Computed values

1. MoSBr in F-43m: r²SCAN calculated Eg (direct) 1.09 eV
2. KCdP in P4/nmm: HSE calculated Eg (direct) 1.36 eV
3. RbB2F7 in C2: r²SCAN calculated Eg (direct) 9.07 eV
4. HgC2N3 in P-1: HSE calculated Eg (direct) 4.19 eV
5. CaHI in P4/nmm: r2SCAN+rVV10 calculated Eg (direct) 3.87 eV
6. GaSeBr in Pnma: HSE06+D3 calculated Eg (direct) 3.24 eV, calculated density 4.76 g cm⁻³, energy relative to competing phases -33 meV/atom [observed: GaSeBr (phase not stated): density 3.96 g/cm³]
7. In2P2S6 in R3: HSE calculated Eg (direct) 1.67 eV
8. TiS3 in P21/m: r2SCAN+rVV10 calculated Eg (direct) 0.50 eV [observed: band gap 1.3 eV]
9. CsBrCl2 in R-3m: HSE calculated Eg (direct) 3.88 eV
10. LiRhSe2 in P-3m1: HSE calculated Eg (direct) 1.55 eV
11. Tl2CdO2 in P-3m1: HSE calculated Eg (direct) 2.10 eV, calculated density 9.46 g cm⁻³, energy relative to competing phases 13 meV/atom
12. LiTlSe in Pnma: HSE calculated Eg (direct) 1.87 eV, calculated density 6.83 g cm⁻³, energy relative to competing phases 58 meV/atom
13. Sc(CN2)F in Pmmm: HSE calculated Eg (direct) 4.06 eV
14. Ti3Fe4Os2Si3 in I4/mmm: r²SCAN calculated Eg (direct) 0.08 eV
15. FeTeSe in Pmn2_1: HSE calculated Eg (direct) 1.51 eV
16. Rb7Au3W2O8 in P-42m: HSE calculated Eg (direct) 0.27 eV